## Cu-decorated (11-22)[1-100] symmetric tilt grain boundary in hcp Ru, solute coverage of 1.06 nm⁻²
r²SCAN results
remark: this method missed its lab check
impurity segregation energy at its preferred segregation site, relative to its preferred site in bulk ruthenium (negative if bound): -0.25 eV